DFT results

A substitutional H impurity at the O site (site 1 of 2) in rhombohedral MgAl2TiO6 (space group R3, no. 146) (1/24 substitution) was studied in HSE06, where its substitutional energy equals 5.11 eV.